DFT results

EAM (force field) gives Pd3Pt5 (Amm2) a polycrystalline shear modulus in the Voigt-Reuss-Hill approximation of 61.07 GPa, an aggregate Young's modulus Y (VRH) of 170.1 GPa, an ω_max(Γ) of the simulation cell of 208.6 cm^-1, a Poisson's ratio (Hill) of 0.392, a polycrystalline longitudinal sound velocity of 4.378 km/s and an isotropic aggregate VS of 1.844 km/s.
PET-OMat-S (machine-learned potential) gives VPtGe (No. 11) a polycrystalline shear modulus in the Voigt-Reuss-Hill approximation of 57.48 GPa, an aggregate Young's modulus Y (VRH) of 154.9 GPa, a Poisson's ratio (Hill) of 0.347, a polycrystalline longitudinal sound velocity of 4.545 km/s, an isotropic aggregate VS of 2.198 km/s and a Debye temperature from elastic constants of 299.4 K.
PET-OMat-S (machine-learned potential) gives Sr2Se3 (No. 109) a polycrystalline shear modulus in the Voigt-Reuss-Hill approximation of 14.40 GPa, an aggregate Young's modulus Y (VRH) of 37.93 GPa, a stiffness matrix element C11 of 64.05 GPa, a stiffness matrix element C12 of 5.98 GPa, a stiffness matrix element C13 of 26.03 GPa and a stiffness matrix element C33 of 74.11 GPa.
PET-OMat-S (machine-learned potential) predicts that HfCuIn (P63mc) has a polycrystalline shear modulus in the Voigt-Reuss-Hill approximation of 55.18 GPa, an aggregate Young's modulus Y (VRH) of 140.7 GPa, a stiffness matrix element C11 of 182.5 GPa, a stiffness matrix element C12 of 72.53 GPa, a stiffness matrix element C13 of 75.95 GPa and a stiffness matrix element C33 of 131.7 GPa.
MACE-MPA-0 (machine-learned potential) predicts that AgGeSb (P63mc) has a polycrystalline shear modulus in the Voigt-Reuss-Hill approximation of 8.00 GPa, an aggregate Young's modulus Y (VRH) of 22.62 GPa, a stiffness matrix element C11 of 52.39 GPa, a stiffness matrix element C12 of 36.23 GPa, a stiffness matrix element C13 of 41.69 GPa and a stiffness matrix element C33 of 49.98 GPa.
PET-OMat-S+D3(BJ) (machine-learned potential) predicts that KCdP (P4/nmm) has a polycrystalline shear modulus in the Voigt-Reuss-Hill approximation of 18.70 GPa, an aggregate Young's modulus Y (VRH) of 47.61 GPa, a stiffness matrix element C11 of 73.03 GPa, a stiffness matrix element C12 of 16.55 GPa, a stiffness matrix element C13 of 20.31 GPa and a stiffness matrix element C33 of 55.48 GPa.
PET-OMat-S (machine-learned potential) gives ordered Cd0.5Mg0.5Se0.25Te0.75 (No. 25) a polycrystalline shear modulus in the Voigt-Reuss-Hill approximation of 13.41 GPa, an aggregate Young's modulus Y (VRH) of 35.87 GPa, a Poisson's ratio (Hill) of 0.338, a polycrystalline longitudinal sound velocity of 3.468 km/s, an isotropic aggregate VS of 1.716 km/s and a Debye temperature from elastic constants of 177.9 K.
PET-OMat-S (machine-learned potential) predicts that KRb2ScCl6 (No. 148) has a polycrystalline shear modulus in the Voigt-Reuss-Hill approximation of 2.87 GPa, an aggregate Young's modulus Y (VRH) of 8.09 GPa, a stiffness matrix element C11 of 25.51 GPa, a stiffness matrix element C12 of 13.63 GPa, a stiffness matrix element C13 of 9.48 GPa and a stiffness matrix element C33 of 21.67 GPa.
MACE-MPA-0+D3(BJ) (machine-learned potential) gives SrCaZnTeO6 (No. 8) a polycrystalline shear modulus in the Voigt-Reuss-Hill approximation of 50.41 GPa, an aggregate Young's modulus Y (VRH) of 134.2 GPa, a Poisson's ratio (Hill) of 0.332, a polycrystalline longitudinal sound velocity of 6.006 km/s, an isotropic aggregate VS of 3.015 km/s and a Debye temperature from elastic constants of 434.1 K.
SevenNet-0 (machine-learned potential) gives CaPdF6 (No. 225) a polycrystalline shear modulus in the Voigt-Reuss-Hill approximation of 17.92 GPa, an aggregate Young's modulus Y (VRH) of 48.43 GPa, a stiffness matrix element C11 of 125.9 GPa, a stiffness matrix element C12 of 18.25 GPa, a stiffness matrix element C44 of 6.69 GPa and a Poisson's ratio (Hill) of 0.351.
PET-MAD-S 1.6 (machine-learned potential) gives LiSr2CuBi2 (No. 187) a polycrystalline shear modulus in the Voigt-Reuss-Hill approximation of 26.17 GPa, an aggregate Young's modulus Y (VRH) of 62.98 GPa, a stiffness matrix element C11 of 81.38 GPa, a stiffness matrix element C12 of 16.83 GPa, a stiffness matrix element C13 of 19.86 GPa and a stiffness matrix element C33 of 49.44 GPa.
SevenNet-l3i5 (machine-learned potential) gives NbCoGe (No. 186) a polycrystalline shear modulus in the Voigt-Reuss-Hill approximation of 64.27 GPa, an aggregate Young's modulus Y (VRH) of 172.3 GPa, a stiffness matrix element C11 of 260.3 GPa, a stiffness matrix element C12 of 138.8 GPa, a stiffness matrix element C13 of 141.2 GPa and a stiffness matrix element C33 of 254.1 GPa.
SevenNet-0 (machine-learned potential) predicts that Na4H3F (No. 139) has a polycrystalline shear modulus in the Voigt-Reuss-Hill approximation of 16.68 GPa, an aggregate Young's modulus Y (VRH) of 40.18 GPa, a stiffness matrix element C11 of 44.98 GPa, a stiffness matrix element C12 of 12.89 GPa, a stiffness matrix element C13 of 11.50 GPa and a stiffness matrix element C33 of 42.23 GPa.
PET-OMat-S (machine-learned potential) gives Mg2Sc2Cu3Zn (P-4m2) a polycrystalline shear modulus in the Voigt-Reuss-Hill approximation of 32.89 GPa, an aggregate Young's modulus Y (VRH) of 85.96 GPa, a stiffness matrix element C11 of 129.8 GPa, a stiffness matrix element C12 of 29.81 GPa, a stiffness matrix element C13 of 62.45 GPa and a stiffness matrix element C33 of 97.59 GPa.
SevenNet-0+D3(BJ) (machine-learned potential) predicts that GaBrI2 (No. 2) has a polycrystalline shear modulus in the Voigt-Reuss-Hill approximation of 4.15 GPa, an aggregate Young's modulus Y (VRH) of 10.87 GPa and a Poisson's ratio (Hill) of 0.308.
MACE-MPA-0 (machine-learned potential) gives ordered BeZn0.25Cd0.75Se2 (No. 1) a polycrystalline shear modulus in the Voigt-Reuss-Hill approximation of 28.05 GPa, an aggregate Young's modulus Y (VRH) of 72.68 GPa, an ω_max(Γ) of the simulation cell of 491.2 cm^-1, an alloy formation enthalpy from the Pna21 parent compounds BeZnSe2 and BeCdSe2 of 4.827 meV atom⁻¹, a Poisson's ratio (Hill) of 0.295 and a polycrystalline longitudinal sound velocity of 4.407 km/s.